Computed values

| compound | space group | system | functional | remark | formation enthalpy [eV] |
|---|---|---|---|---|---|
| Au1 In1 Sn1 | P63mc | neutral Sn vacancy (V_{Sn}), 24-site supercell, all Δμ = 0 relative to the elemental phases | TM | doubtful: it includes the strain energy of another functional's geometry | 1.38 |